{"formula": "tausonite (SrTiO3)", "case": "-3% uniaxial strain along [001], other dimensions held", "xc": "HSE06 hybrid DFT", "calculated minimum direct energy gap [eV]": 3.645, "experiment": "unstrained SrTiO3 (cubic perovskite, Pm-3m): smallest direct gap = 3.75 eV (Γ-Γ)"}
{"formula": "wurtzite CdS", "sg": "P63mc, #186", "xc": "GW (G0W0 from LDA)", "calculated minimum direct energy gap [eV]": 2.031, "experiment": "band gap = 2.4 eV (greenockite)"}
{"formula": "hexagonal Mg3ZnSe4", "sg": "P-6m2, #187", "xc": "DFT (PBEsol)", "calculated minimum direct energy gap [eV]": 0.711}
{"formula": "trigonal Ga6Al2PAs7", "sg": "P3m1, #156", "xc": "PBEsol+D3", "calculated minimum direct energy gap [eV]": 0.672}
{"formula": "rhombohedral Li2TiMoO6", "sg": "R3, #146", "xc": "r2SCAN meta-GGA", "calculated minimum direct energy gap [eV]": 3.524}
{"formula": "tetragonal HgBe2SeTe2", "sg": "I-4m2, #119", "xc": "HSE03", "calculated minimum direct energy gap [eV]": 1.229}
{"formula": "cubic Sr2YSbO6", "sg": "Fm-3m, #225", "xc": "WC", "calculated minimum direct energy gap [eV]": 3.715}
{"formula": "cubic diamond (C)", "case": "-0.5% biaxial strain in the (111) plane", "xc": "HSE06@PBE", "calculated minimum direct energy gap [eV]": 6.856, "experiment": "unstrained C (diamond, Fd-3m): smallest direct gap = 7.2 eV (298 K)"}
{"formula": "rhombohedral Te3MoO12", "sg": "R-3, #148", "xc": "HSE06@PBE", "calculated minimum direct energy gap [eV]": 3.235}
{"formula": "rhombohedral InGa2AlO6", "sg": "R3, #146", "case": "-4.5% biaxial strain in the (0001) plane", "xc": "r2SCAN meta-GGA", "calculated minimum direct energy gap [eV]": 3.814}
{"formula": "SnZnS2", "sg": "P-6m2", "case": "at 0.5 GPa", "xc": "HSE06@PBE", "calculated minimum direct energy gap [eV]": 1.325}
{"formula": "rhombohedral BiSbTe3", "sg": "R3m, #160", "xc": "GW (G0W0 from PBE)", "calculated minimum direct energy gap [eV]": 0.531}
{"formula": "orthorhombic SnGeO4", "sg": "Cmmm, #65", "case": "-1.5% biaxial strain in the (010) plane", "xc": "HSE06 hybrid DFT", "calculated minimum direct energy gap [eV]": 2.780}
{"formula": "monoclinic Ge2SeTe", "sg": "P21/m, #11", "case": "+1.2% shear strain between [010] and [100]", "xc": "rev-vdW-DF2", "calculated minimum direct energy gap [eV]": 0.300}
{"formula": "ZrSiO4", "sg": "I41/amd", "xc": "DFT (PBEsol)", "calculated minimum direct energy gap [eV]": 4.954}
{"formula": "trigonal AgAsSe2", "sg": "P3m1, #156", "xc": "HSE06@PBE", "calculated minimum direct energy gap [eV]": 0.765, "experiment": "AgAsSe2 (rocksalt (B1), Fm-3m): band gap = 0.9 eV"}
{"formula": "monoclinic InGaAl2N4", "sg": "Cm, #8", "xc": "HSE06@PBE", "calculated minimum direct energy gap [eV]": 2.917}
{"formula": "monoclinic Cs3KAg2Sb2", "sg": "Pm, #6", "case": "-1.5% biaxial strain in the (001) plane", "xc": "revPBE", "calculated minimum direct energy gap [eV]": 1.181}
{"formula": "ZrSnS4", "case": "two-dimensional structure, +2% uniaxial strain in its plane, at right angles to a shortest lattice vector, other dimensions held", "xc": "HSE06 hybrid DFT", "calculated minimum direct energy gap [eV]": 1.707}
{"formula": "rhombohedral B6N5P", "sg": "R3, #146", "case": "-3.6% biaxial strain in the (0001) plane", "xc": "HSE06@PBE", "calculated minimum direct energy gap [eV]": 4.568}
{"formula": "monoclinic ZnSiO3", "sg": "Cm, #8", "case": "-2% uniaxial strain along [001]", "xc": "DFT (PBEsol)", "calculated minimum direct energy gap [eV]": 1.019}
{"formula": "1T-HfS2", "sg": "P-3m1, #164", "case": "-1% biaxial strain in the (0001) plane", "xc": "PBE0", "calculated minimum direct energy gap [eV]": 3.414}
{"formula": "hexagonal BaSrPt2O6", "sg": "P-6m2, #187", "xc": "HSE03", "calculated minimum direct energy gap [eV]": 3.422}
{"formula": "tetragonal HfZrO4", "sg": "I41/a, #88", "xc": "LAK", "calculated minimum direct energy gap [eV]": 5.056}
{"formula": "HfSi4C5", "sg": "P3m1", "xc": "GW (G0W0 from PBE)", "calculated minimum direct energy gap [eV]": 1.775}
{"formula": "monoclinic Hg2ZnTe3", "sg": "C2, #5", "xc": "HSE06@PBE", "calculated minimum direct energy gap [eV]": 1.188}
{"formula": "In2AlP3", "sg": "P3m1", "case": "+2% biaxial strain in the (11-20) plane, other dimensions held", "xc": "GLLB-SC", "calculated minimum direct energy gap [eV]": 1.653}
{"formula": "WMoO6", "case": "two-dimensional structure", "xc": "HSEsol", "calculated minimum direct energy gap [eV]": 1.900}
{"formula": "zinc-blende GaAs", "sg": "F-43m", "case": "+4.5% shear strain between [110] and [001]", "xc": "DFT (PBE)", "remark": "doubtful: the gap is so narrow that the bands may be crossed or inverted", "calculated minimum direct energy gap [eV]": 0.123, "experiment": "unstrained GaAs (F-43m): band gap = 1.42 eV (300 K, bulk)"}
{"formula": "trigonal LaLuAl2O6", "sg": "P-3m1, #164", "xc": "DFT (PBE)", "calculated minimum direct energy gap [eV]": 3.615}
{"formula": "Ga4Al2SbPAs4", "sg": "C2", "case": "-1% biaxial strain in the (001) plane", "xc": "HSE06@PBE", "calculated minimum direct energy gap [eV]": 1.310}
{"formula": "trigonal Ga4Te2SeS", "sg": "P3m1, #156", "case": "-2.4% biaxial strain in the (0001) plane", "xc": "GW (G0W0 from PBE)", "calculated minimum direct energy gap [eV]": 0.990}